- MoOF₄* → MoF₄* + O* on Mo(110) precovered with 7.1 CH₃/nm², slab cell with a surface area of 1.12 nm²: RPBE//rev-vdW-DF2 (remark: the layer rearranges into a higher form than its reference, and a lower one may exist; any barrier to entering the layer is left out) apparent activation barrier, referenced to the gas-phase reactant 0.97 eV
- Si₃Ti₅ (P6₃/mcm, No. 193), interstitial hydrogen (Hᵢ) diffusion, over-barrier hopping only, along [001], where transport is fastest, 1 bar H₂ atmosphere, treated as an ideal dilute solution without compound formation: r2SCAN + harmonic transition-state theory (remark: not checked against measurements; beyond the dilute limit, so only a formal value) log10 permeability in atoms/(m·s) at 100 °C 21.2, log10 permeability in atoms/(m·s) at 400 °C 20.0, log10 permeability in atoms/(m·s) at 800 °C 19.4
- amorphous indium gallium oxide with an atomic In:Ga ratio of 2:1, hydroxyl's O at interstitial H (charge +1): r2SCAN with half a core hole (remark: such values missed their lab check; a learned potential made the glass; some sites include a lasting rearrangement of the glass) photon energy at which the O K-edge absorption cross-section rises to 0.25 Mb (mean of the 11 sites where the absorber is bonded to 3 In, 1 eV broadening, calibrated on the experimental ZnO peak) 533.28 eV, mean O K-edge onset energy of the 3 sites coordinated by 1 In and 1 Ga (at a cross section of 0.25 Mb, 1 eV broadening, aligned to the experimental ZnO peak) 533.53 eV, mean O K-edge onset energy of the 7 sites coordinated by 1 In and 2 Ga (at a cross section of 0.25 Mb, 1 eV broadening, aligned to the experimental ZnO peak) 534.02 eV, centre of gravity of the oxygen K-edge absorption spectrum over 528–548 eV, with 1 eV broadening and calibration to the measured peak of ZnO, averaged across 33 sites 540.08 eV, centroid energy Ec of the O K-edge X-ray absorption spectrum (integration window 528–548 eV, 1 eV broadening, measured ZnO peak as energy calibrant, smallest value for 33 sites) 539.40 eV, O K-edge absorption centroid (528–548 eV, 1 eV broadening, calibrated to the measured ZnO peak, maximum over 33 sites) 540.77 eV
- m-O₂Zr, lanthanum–germanium complex (La_Zr–Ge_Zr), charge 0, spin 1/2, about C1 symmetry, nucleus: Zr with 7 O at 2.06 to 2.21 Å, 2.18 Å from the atom with the most spin: PBEsol on HSE06 geometries (remark: a lower, rearranged state exists) quadrupolar coupling constant of ⁹¹Zr -25.9 MHz, integrated spin magnetization in the atom's Voronoi volume -0.005 electrons
- freestanding (-111)-oriented monoclinic ZrO₂ (P21/c) thin film with a thickness of 6 cation layers, 2 H₂O adsorbed on each face and 2 La for Zr with 1 V_O, all per 44 Å² cell, dopants in the first cation plane at a face: r2SCAN on r2SCAN+rVV10 geometries (remark: not checked against measurements; includes a lasting rearrangement of the host) reaction energy for La doping that consumes hexagonal La₂O₃ and yields monoclinic ZrO₂ -0.203 eV per La
- alpha-Al2O3 (R-3c), Mn on Al's site, net spin 3 μB at charge +1 and 4 μB at charge 0: HISS (remark: a lower electronic state was found; the carrier changes its orbital on the way; such barriers missed their lab check, and real ones can be far lower) height of the crossing point above the initial-state minimum in the configuration coordinate diagram, hole capture at q = 0 0.40 eV, Marcus activation energy for hole capture by the defect in charge state 0 0.27 eV
- ferroelectric LiNbO₃ (R3c, No. 161), platinum-for-niobium substitution: r2SCAN with HSE06 band edges no-phonon line energy for electron trapping by the defect in charge state 0 3.13 eV, Franck-Condon shift dFC for capture of an electron by a center of charge 0 0.70 eV, ⟨ħω⟩ (e⁻ capture, initial q = 0) 80 meV, lower bound on the Huang–Rhys factor S for electron capture in charge state 0 8.8, classical energy barrier to non-radiative electron capture by the defect in charge state 0 2.11 eV, emission linewidth at 300 K for electron capture by the 0 charge state 0.58 eV
- F interstitial in amorphous Ga-Zn-O (Ga:Zn = 1:2), site where it relaxes to a fluoride ion in the -1 charge state, d(F–Ga) = 1.92 Å, d(F–Zn) = 2.25, 2.31 Å, EF = EC, μ_F = ½E(F₂): DFT (r2SCAN) (remark: a learned potential made the glass; not checked against measurements; one site in one model; includes a lasting rearrangement of the glass) charged-state formation energy (q = -1) -3.08 eV
- nonpolar orthorhombic HfO₂ (space group Pbcn) with Sr substituting 3.12% of the cations, 1.56% of the O sites vacant for charge compensation and a further 1.56% of the O sites vacant without compensation, 0 GPa, Hf₃₁SrO₆₂ quasirandom supercell, single configuration: DFT (r2SCAN) (remark: not checked against measurements) shortest lattice parameter of the pseudocubic cell 4.921 angstrom, length of the middle pseudocubic axis 5.227 angstrom, longest pseudocubic lattice parameter 5.727 angstrom
- baddeleyite-type HfO₂, lutetium–fluorine complex (Lu_Hf–F_O), oxygen site having 3 hafnium neighbours, mean distance 2.08 Å, excess of spin-up over spin-down worth 1 μB at charge +1 and 0 μB at charge 0: hybrid DFT (HSE06) (remark: such values missed their lab check) 1D effective phonon energy ħΩ, charge +1, +1/0 CCD 25 meV, E_rel (q = 0, from the q = +1 geometry) 1.31 eV, SHR in charge state 0, from the geometry of charge state +1 39, 1D effective phonon energy ħΩ, charge 0, +1/0 CCD 29 meV, emission linewidth at 0 K for electron capture by the +1 charge state 0.56 eV
- β-Si₃N₄(0001) with 6.0 NH₂/nm² and 6.0 NH/nm², band of the symmetric C-H stretch of CH2 bonded to C and Si (mixed with the symmetric C-H stretch of CH3 bonded to O; one mode per cell) at the reacting site after the step N-H* + Si(nPr)(OMe)3 → N-Si(nPr)(OMe)2* + MeOH, 1.5 nm² per periodic cell: DFT-PBEsol (remark: such values missed their lab check in r2SCAN+rVV10; the product may have lower forms) harmonic wavenumber 2919 cm-1
- self-standing graphene sheet, one impact of a neutral 15 eV Ar atom, incident along the normal, aimed at a point 0.1 Å from the highest C atom, on a line that passes 0.10 Å from C at the top and 1.36 Å from C at the top, slab at 0 K: r2SCAN molecular dynamics (remark: one trajectory, not a mean) residual kinetic energy of the retained atoms when the run ends at 172 fs 4.51 eV, final ΔE_pot (t = 172 fs) 7.93 eV, energy lost to the surrounding solid (modeled as damping) by the end of the simulation at 172 fs 1.62 eV
- wurtzite AlN, carbon–carbon complex (C_N–C_N), charge -1, spin 1/2, about Cs symmetry, nucleus: C with 4 Al at 1.91 to 1.97 Å, part of the defect and with the most spin: PBEsol on HSE06 geometries ¹³C isotropic hyperfine parameter a_iso 31.4 MHz, dipolar ¹³C hyperfine coupling constant T (A∥ = a_iso + 2T) 32.6 MHz, integrated spin magnetization in the atom's Voronoi volume 0.351 electrons
- an NbOI2-type monolayer of NbOFCl (F above, Cl below), relaxed from a polar start: r2SCAN+rVV10 (remark: this method missed its lab check; another form is lower than the polar one) polar displacement of the metal atoms along the metal–oxygen chains 0.088 angstrom
- reactant complex of the gas-phase ligand exchange Hf(N(CH3)2)3Cp + SiH2Cl2 → Hf(N(CH3)2)2CpCl + SiH2ClN(CH3)2, total electron spin 0: PBE0-D3(BJ)//ωB97X-D3(BJ) (remark: not checked against measurements) relative enthalpy at 298 K (vs. separated reactants) -35.5 kJ/mol
- the reaction CH3OH* → CH3O* + H* on Ru(0001) precovered with 0.6 cymene per nm², 1.59 nm² cell, cymene: p-cymene: rev-vdW-DF2 (remark: not checked against measurements) reaction energy E_rxn, non-interacting separate adsorbates -0.63 eV
- H-covered Si(001)-2×1, neutral In atom on Si's site, 2.36 nm² cell: r2SCAN+rVV10 mean length of the In atom's bonds to the host (in the top atomic layer) 2.67 Å, mean length of the In atom's bonds to the host (in the second atomic layer) 2.62 Å, mean length of the In atom's bonds to the host (in the third atomic layer (between the dimer rows)) 2.57 Å, mean length of the In atom's bonds to the host (in the third atomic layer (under a dimer row)) 2.56 Å, mean length of the In atom's bonds to the host (in the fourth atomic layer (between the dimer rows)) 2.56 Å, mean length of the In atom's bonds to the host (in the fourth atomic layer (under a dimer row)) 2.52 Å
- N on O's site near the interface of amorphous HfO2 on amorphous InGaZn4O7, 4.0 Å into the amorphous InGaZn4O7 from interface 2, at a site bonded to 1 Ga + 2 Zn: HISS (remark: one site in one model; includes a wider rearrangement of the stack; not converged with the cell's size; the same calculation in HSE06 missed its lab check) effective correlation energy U for defect charge q = +3 -1.42 eV
- short-circuited Mo(110)/ZrO₂(001)/Mo(110) capacitor with a polar Pca2_1 film, 8 cation planes thick, bcc Mo strained to fit the film, abrupt single-domain model, polarization counted from cubic fluorite, with 1/2 O removed and 1/2 F added for each outermost cation at its top interface, polarized away from the top interface, planes counted from the interface that the polarization points away from: r2SCAN+rVV10 (remark: not checked against measurements) N(EF) in cation plane 1 0.11 per eV per cation, N(EF) in cation plane 2 0.0076 per eV per cation, N(EF) in cation plane 3 0.00043 per eV per cation, N(EF) in cation plane 4 3.9e-05 per eV per cation, N(EF) in cation plane 5 5.2e-05 per eV per cation, N(EF) in cation plane 6 0.00063 per eV per cation
- fivefold-coordinated site on the α-AlF₃ (01-12) surface, reaction Al* + 3 F* + iPrOH(g) → Al vacancy + AlF2(OiPr)(g) + HF(g) at a top Al atom (originally bonded to 5 F), 1.92 nm² slab cell: rev-vdW-DF2//r2SCAN+rVV10 (remark: r2SCAN+rVV10 missed its lab check on which materials etch) energy of the overall reaction per atom removed 5.21 eV
- La-doped wurtzite ZnO with La on 4.17% of cation sites and charge-compensating vacancies on 2.08% of cation sites, stress-free, one Zn₄₅La₂O₄₈ SQS, homogeneous ferroelectric reversal along the path through the layered-hexagonal nonpolar reference: DFT-PBEsol (remark: not checked against measurements) ΔEsw (switching barrier) 126.3 meV per formula unit, ΔE between final and initial polarization states, E_final − E_initial, with dopants kept on their original sites 0.0 meV per formula unit, spontaneous polarisation along c, taken as half the switched charge 85.3 μC/cm2
- bilayer of boron phosphide on WSSe (S-W-Se from the bottom) midway between AbA Bc and AbA Ca stacking, stacking sequence read from the bottom up, capital letters denote anions, lattice-matched by strain: HSE06-D3(BJ) on r2SCAN+rVV10 geometries (remark: not checked against measurements; sensitive to the layer spacing, which this method didn't relax) relative energy with respect to AbA Bc stacking 41.41 meV per unit cell
- Sn atom occupying an Cu site in amorphous Cu₅₀Zr₅₀, unweighted average over sites: RPBE on r2SCAN geometries (remark: not checked against measurements; a learned potential made the glass) site-substitution energy against elemental bulk Sn and Cu -0.34 eV
- pristine Ir(111), C atom (bonded to H, C and Co, and to Ir of the surface) of intact adsorbed dicobalt hexacarbonyl tert-butylacetylene, adsorption density 0.63 nm⁻²: r2SCAN+rVV10 (remark: partly dissociated, with a bond stretched by over 18%; at best metastable, as a reacted form is lower) C–H bond length 1.10 angstrom, interatomic distance between bonded C atoms 1.48 angstrom, C–Co bond length 2.00 angstrom, distance from adsorbate C to the bonded surface Ir atom 2.04 angstrom, vertical distance above the highest heavy atom of the adsorbate-free surface 2.1 angstrom